Computed values

crystal, space group, case, functional, remark, result
Ti in place of one Ru atom 2.3 Å below the stepped Ru(10-15) surface, -, -, r2SCAN+rVV10 on rescaled rev-vdW-DF2 geometries, the same calculation in rev-vdW-DF2 missed its lab check on pure metals, reaction energy ΔE for host + Ti(s) → Ti-substituted host + Ru(s) -1.71 eV; energy change on moving the impurity to this site from an equivalent site 3.9 Å below the surface -0.42 eV
amorphous In-Ga-Zn oxide (In:Ga:Zn = 5:1:3), -, "Zn atom (bonded to 4 O; 2.91 Å from the defect) at an O vacancy holding one H (charge +1; as H on metal; the missing O was bonded to 3 In and 1 Zn; nearest metals Zn at 1.6 Å, In at 2.1 Å, In at 2.6 Å, Zn at 3.0 Å and In at 3.0 Å)", HSE06 on r2SCAN geometries, such values missed their lab check; a learned potential made the glass, ⁶⁷Zn NQCC (C_Q) -20.4 MHz
interstitial H near the Si(110)/SiO2 interface, -, "d = 7.5 Å into Si from interface 2, 2-fold Si coordination for q = +1, 1-fold for q = -1", TASK, one site in one model; the same calculation in HSE06 missed its lab check, U_eff = E(q+1) + E(q−1) − 2E(q) at q = 0 -0.22 eV
the aqueous reaction HCl + Si(OH)2(GeH3)2 → SiCl(OH)2(GeH3) + GeH4, -, "undissociated molecules at 1 mol/L in pure water, no explicit solvent", r2SCAN-D4/SMD//B3LYP-D4, checked against only a few measurements, Gibbs free energy of reaction at 25 °C -102.8 kJ mol⁻¹
B3 aluminum phosphide, -, C in an interstitial position, r2SCAN with HSE06 band edges, a lower state may be missing, "ZPL of the conduction-band-to-defect transition (initial charge state +1) 1.39 eV; lattice reorganization energy λ (e⁻ capture, initial q = +1) 0.31 eV; average vibrational quantum for electron capture by a centre of charge +1 66 meV; lower bound on the Huang–Rhys factor S for electron capture in charge state +1 4.6; classical barrier for nonradiative electron capture in the +1 charge state 0.95 eV; emission FWHM at 300 K for electron capture in charge state +1 0.36 eV"
the aqueous cleavage of the In-P bond of In(OH)2(H2O)-PH2 (a cluster model of InP) by acetic acid, -, "3 further explicit waters, etchant at 1 mol/L, a path on which the metal first binds the new group", ωB97M-V/SMD//B3LYP-D4, this method missed its lab check; includes the metal's uptake of water; the metal may hold too few waters, "electronic energy of the reactant complex relative to the isolated reactants -81.8 kJ mol⁻¹; electronic energy of the first transition state relative to the separated reactants (2 In-O bonds form) -37.9 kJ/mol; ΔE_elec of Int1 (incoming non-aqua ligand coordinated to the metal, bond not yet cleaved) relative to infinitely separated reactants -108.2 kJ mol⁻¹; relative electronic energy of TS2 (3 H transfers, separated reactants as zero) 5.2 kJ mol⁻¹; Eel(INT2) − Eel(separated reactants) with the bond intact and a new non-H2O ligand on the metal -67.1 kJ mol⁻¹; electronic energy of the third saddle point (In-O breaking) relative to the separated-reactant limit -52.1 kJ mol⁻¹"
Cs single atom on a free-standing 1H-MoS2 monolayer with a single O-for-S substitution in the top S layer, -, -, rev-vdW-DF2 on r2SCAN+rVV10 geometries, not checked against measurements, "energy barrier for penetration through the sheet from above, measured from the landing site 13.03 eV; ΔE‡ for upward passage through the sheet, relative to the landing site on the lower face 12.54 eV"
Rh-on-Rh(111) thermal ALD (Rh(C5H4Et)(cod) → O2 → NH3), -, "doses: 10 Pa for 2 s then 100 Pa for 10 s then 100 Pa for 10 s, with 5 s purges, cod: 1,5-cyclooctadiene", a mean-field microkinetic model on r2SCAN+rVV10//rev-vdW-DF2 (worse than guessing on published processes), "this model missed its lab check; depends on steps whose barriers are unknown; the model has no sink for the precursor's carbon, so any that stays limits growth; no sign that the precursor is stable; the slab's lower magnetic state isn't used", top of the ALD temperature window over a 50 to 400 °C sweep 400 °C
gas-phase dissociation BMe(AsH3) → B(AsH3) + CH3, -, -, r2SCAN-D4//ωB97X-D3(BJ), not checked against measurements; a ground state's spin is unsure, bond cleavage energy at 0 K 3.42 eV
isolated Al adatom on tetragonal D0_22 Al3Nb(001) with Al termination, -, "bulk-truncated surface, most stable termination", PBEsol + transition-state theory with r2SCAN vibrations, the same calculation in r2SCAN missed its lab check on pure metals' adatoms; this ideal face wouldn't be stable in equilibrium, log₁₀(Dd / cm² s⁻¹) at 300 °C -9.5
fcc iridium, Fm-3m, substitutional W atom, RPBE, the same calculation in PBEsol missed its lab check, defect relaxation volume 1.3 Å^3; strain derivative of the formation energy under tensile biaxial strain in the (111) plane -42 meV/%; formation energy change per unit tensile strain under [100] uniaxial stress -12 meV/%
a shorted capacitor of tetragonal (P4mm) BaTiO3 (001) between SrO-ended SrRuO3(001) electrodes, -, "17 cation planes thick, ending in TiO2, cubic perovskite SrRuO3 strained to fit the film, abrupt single-domain model, with Hf in place of all the outermost cations at its top interface, polarized toward the top interface", TASK on r2SCAN+rVV10 geometries, not checked against measurements, Δ(E_CBM − EF) at the top interface relative to the stoichiometric termination 0.03 eV